Sr₃Er₂O₆ (No. 167) / DFT-HSE06 / D_calc: 6.68 g/cm3 / signed distance to the hull of all other phases (positive above): 102 meV/atom
ThAsN (No. 139), nonmagnetic calculation / r²SCAN+rVV10 / D_calc: 8.51 g/cm3 / cohesive energy Ec: 6.27 eV per atom / N(EF): 0.241 per eV per atom
MnCoB₈ (No. 10) / DFT-r2SCAN / D_calc: 4.62 g/cm3 / signed distance to the hull of all other phases (positive above): 47 meV/atom / cohesive energy Ec: 5.88 eV per atom / N(EF): 0.20 per eV per atom
Li₃FePdO₅ (No. 12) / r²SCAN+U / D_calc: 4.78 g/cm3 / signed distance to the hull of all other phases (positive above): 51 meV/atom
KB₂H₇ (No. 82) / DFT-PBE / D_calc: 0.99 g/cm3 / signed distance to the hull of all other phases (positive above): 62 meV/atom / cohesive energy Ec: 3.15 eV per atom
CsAg₂Br₃ (No. 63) / r²SCAN+rVV10 / D_calc: 4.97 g/cm3 / signed distance to the hull of all other phases (positive above): 17 meV/atom / cohesive energy Ec: 2.89 eV per atom
Cs₂BaHgCl₆ (No. 225) / r²SCAN+rVV10 / D_calc: 3.88 g/cm3 / signed distance to the hull of all other phases (positive above): 74 meV/atom / cohesive energy Ec: 3.30 eV per atom
CeNi2Sn2 (I4/mmm) / DFT-r2SCAN / D_calc: 8.05 g/cm3 / signed distance to the hull of all other phases (positive above): 62 meV/atom / cohesive energy Ec: 4.44 eV per atom / N(EF): 0.82 per eV per atom
Ga₂CrReO₈ (No. 65) / DFT-r2SCAN / D_calc: 6.76 g/cm3 / cohesive energy Ec: 5.23 eV per atom
ZrW₈Al (No. 83) / DFT-PBE / D_calc: 15.98 g/cm3 / signed distance to the hull of all other phases (positive above): 149 meV/atom / cohesive energy Ec: 7.63 eV per atom / N(EF): 0.61 per eV per atom
KLa₂OsO₆ (No. 14) / DFT-r2SCAN / D_calc: 6.68 g/cm3 / signed distance to the hull of all other phases (positive above): 38 meV/atom / cohesive energy Ec: 5.96 eV per atom
CePd₂Al₅ (No. 71) / DFT-r2SCAN / D_calc: 5.52 g/cm3 / signed distance to the hull of all other phases (positive above): 11 meV/atom / cohesive energy Ec: 4.49 eV per atom / N(EF): 0.32 per eV per atom
MnTe2 (Fd-3m) / DFT-r2SCAN / D_calc: 6.13 g/cm3 / signed distance to the hull of all other phases (positive above): 7 meV/atom / cohesive energy Ec: 2.99 eV per atom / N(EF): 0.37 per eV per atom [measured: MnTe2 (Pa-3): density = 6.15 g/cm³ (from lattice constant)]
PtAc₆I₁₀ (No. 2) / r²SCAN+rVV10 / D_calc: 6.06 g/cm3 / signed distance to the hull of all other phases (positive above): 38 meV/atom / cohesive energy Ec: 4.16 eV per atom
CsAuO₂ (No. 62) / DFT-PBE / D_calc: 5.67 g/cm3 / signed distance to the hull of all other phases (positive above): 13 meV/atom / cohesive energy Ec: 3.31 eV per atom
Rb3W2F9 (R3m) / r²SCAN+U / D_calc: 5.44 g/cm3 / signed distance to the hull of all other phases (positive above): 126 meV/atom
LaThPN4 (P-3m1) / DFT-r2SCAN / D_calc: 7.55 g/cm3 / signed distance to the hull of all other phases (positive above): 92 meV/atom / cohesive energy Ec: 6.06 eV per atom
KTl(CO3)2 (R-3) / r²SCAN+rVV10 / D_calc: 4.44 g/cm3 / cohesive energy Ec: 5.07 eV per atom
FeCo7 (R-3m) / DFT-r2SCAN / D_calc: 8.97 g/cm3 / signed distance to the hull of all other phases (positive above): 74 meV/atom / cohesive energy Ec: 4.70 eV per atom / N(EF): 0.70 per eV per atom
Pb₂FeOsO₆ (No. 2) / r²SCAN+U / D_calc: 10.09 g/cm3 / signed distance to the hull of all other phases (positive above): 46 meV/atom
ordered RbI₀.₇₅Br₀.₂₅ (No. 221) / r²SCAN+rVV10 / D_calc: 3.56 g/cm3 / signed distance to the hull of all other phases (positive above): 13 meV/atom / cohesive energy Ec: 2.91 eV per atom
CsKAgSb (Ama2) / r²SCAN+rVV10 / D_calc: 4.43 g/cm3 / cohesive energy Ec: 2.38 eV per atom
CsFe4As4 (Cmmm) / DFT-r2SCAN / D_calc: 4.60 g/cm3 / signed distance to the hull of all other phases (positive above): 34 meV/atom / cohesive energy Ec: 3.65 eV per atom / N(EF): 0.22 per eV per atom
CsCa2InBr6 (R3) / r²SCAN+rVV10 / D_calc: 3.81 g/cm3 / signed distance to the hull of all other phases (positive above): 23 meV/atom / cohesive energy Ec: 3.62 eV per atom